orthorhombic WP2 (Cmc21) (-1.2% uniaxial deformation along [100]) was studied in PW91, where its electronic density of states near the Fermi level (within about 0.2 eV) equals 0.168 states/eV per atom.